Simulation summary

Crystal  Space group  System  Theory  Remark  Result  observed
chalcopyrite GaLiTe2  -  -  r2SCAN+rVV10  -  formation energy from the elements -0.7 eV atom⁻¹  -
rhombohedral HfP2Se6  R3, no. 146  -  r2SCAN and r2SCAN+rVV10  signs depend on the cell's orientation  lattice contribution to the linear electro-optic coefficient r22 -1.69 pm/V; lattice contribution to the linear electro-optic coefficient r33 -0.16 pm/V; lattice contribution to the linear electro-optic coefficient r41 0.31 pm/V; lattice contribution to the linear electro-optic coefficient r11 -0.06 pm/V; lattice contribution to the linear electro-optic coefficient r51 0.01 pm/V; lattice contribution to the linear electro-optic coefficient r13 0.01 pm/V  -
orthorhombic BeCdTe2  Pmn2_1, no. 31  holes  HSE06 with spin–orbit coupling  -  thermopower at 300 K for a doping level of 1e+18 cm⁻³ 399 uV/K; thermopower at 300 K for a doping level of 1e+19 cm⁻³ 215 uV/K; thermopower at 300 K for a doping level of 1e+20 cm⁻³ 91 uV/K; thermopower at 300 K for a doping level of 1e+21 cm⁻³ 23 uV/K  -
orthorhombic ordered BaTe0.5Se1.5  Immm, no. 71  electron carriers  r2SCAN with spin–orbit coupling  The undoped crystal's own electrons and holes change the coefficient by 10 μV/K or more up to 10²¹ per cm³ at 300 K, up to 10²¹ at 600 K and up to 10²¹ at 900 K, and the second set's often at heavier doping and lower temperature too. Those values, of which some even have their sign reversed, hang on the overlap, and on giving electrons and holes the same relaxation time. r2SCAN can close a real gap. HSE06 gives these bands no gap  maximum power factor per unit relaxation time (PF/τ) at 300 K 2.7 ×10¹⁰ W/(m K² s); maximum power factor per unit relaxation time (PF/τ) at 600 K 0.055 ×10¹⁰ W/(m K² s); maximum power factor per unit relaxation time (PF/τ) at 900 K 0.32 ×10¹⁰ W/(m K² s)  -
orthorhombic N8Si5Sr2  Pmn2_1, no. 31  -  r2SCAN  without LO-TO splitting  highest Γ-point phonon frequency 1159 1/cm  -
2H-MoTe2  -  -  r2SCAN and r2SCAN+rVV10  -  static relative permittivity 17  static permittivity 22.3 (2H, in the basal plane, infrared reflectivity)
orthorhombic AgF5Hf  Immm, no. 71  -  r2SCAN  has imaginary modes; without LO-TO splitting  highest Γ-point phonon frequency 616 1/cm  -
Y2CdGe2  P4/mbm  -  r2SCAN  -  elastic compliance sum S11 + S12 at 0 K 7.99 1/TPa; compliance coefficient S13 (0 K) -3.36 1/TPa; compliance coefficient S33 (0 K) 10.2 1/TPa  -
tetragonal AgKSe  P4/nmm, no. 129  holes  HSE06 with spin–orbit coupling  -  highest power factor normalised by the relaxation time at 300 K with a Seebeck coefficient of magnitude no less than 100 microvolts per K 6.9 ×10¹⁰ W/(m K² s)  -
BiCu2GaSe4  I-42m  -  r2SCAN+rVV10 and r2SCAN  -  wavenumber ν̃ of the most intense IR line 229 1/cm; IIR of the strongest band 372 km/mol; total intensity of the IR-active modes 1164 km/mol; max. polar LO freq. 246 1/cm  -
tetragonal B4Nd  P4/mbm, no. 127  -  r2SCAN  -  pressure shift rate of the highest-frequency vibrational mode 8.5 cm-1/GPa; Grüneisen parameter of the highest-frequency mode 1.36; γ_min for phonon modes with ω ≥ 50 cm-1 0.47; bulk modulus (K) 180 GPa  -
hexagonal CaCdGe  P-62m, no. 189  -  r2SCAN  -  average volume per atom 23 Å³/atom  -